Computed values

HgCu2SiSe3S (No. 8), (010) slab, Cu termination above Se, from the bulk band edges by r²SCAN => electron affinity 5.03 eV
LiCsCN2 (No. 13), nitrogen vacancy defect (Vac_N) by HSE06 => transition level above valence band (+1/0) 3.27 eV, transition level below conduction band (+1/0) 0.75 eV, transition level above valence band (0/-1) 3.76 eV, transition level below conduction band (0/-1) 0.25 eV
AGS (AgGaS2) (No. 33), sulfur self-interstitial (S_i) by HSE06 => transition level above valence band (+1/0) 0.47 eV, transition level below conduction band (+1/0) 1.91 eV, transition level above valence band (0/-2) 2.31 eV, transition level below conduction band (0/-2) 0.07 eV
RuOF2 (No. 71), (001) slab, F termination above RuO by r2SCAN+rVV10 => outer atoms move out from slab middle (F) 0.00 Å
CdAg2SiTe2Se2 (No. 5), tellurium-site nitrogen (N_Te) by DD-RSH-CAM => transition level above valence band (0/-1) 0.07 eV, transition level below conduction band (0/-1) 1.53 eV
Ba5Ta4O15 (P-3m1), interstitial Ta by HSE06 (remark: further charges may be stable) => transition level above valence band (+5/+3) 3.32 eV, transition level below conduction band (+5/+3) 1.21 eV
ScY5N6 (No. 12), scandium self-interstitial (Sc_i), at the allowed chemical potentials that minimize its formation energy by r2SCAN with HSE06 band edges (remark: further charges may be stable) => formation energy with Fermi level in mid gap 2.10 eV
gallium orthovanadate (GaVO4) (No. 12), Ga/V site exchange, charge: 0 by r²SCAN => energy to exchange two nearby atoms 1.42 eV
SnAg3P7 (No. 11), (010) slab, Ag termination above 2 P, from the bulk band edges by HSE06 => electron affinity 4.18 eV
gallia (Ga2O3) (No. 12), interstitial nickel (Ni_i) diffusion, β-phase, q = +2, unpaired electrons: 2 by r²SCAN => migration barrier (along [0 1 0]) 0.47 eV, upper bound on the migration barrier (in all three dimensions) 1.12 eV
Ni2BaSi (No. 59), dilute silicon-site carbon (C_Si) by r²SCAN => heat of solution at saturation 2.02 eV, change of volume -9.7 Å³ per solute atom
alpha-barium aluminum pentafluoride, (100) slab, F termination above F, F and F, from the bulk band edges by r²SCAN => electron affinity 0.73 eV